Simulation summary

Task: estimate the rev-vdW-DF2 result for BiSb7O4S8 in I4mm, tetragonal.
Answer: ΔE_mix vs. P4/nmm Bi2OS2 and P4/nmm Sb2OS2 -8.047 meV/atom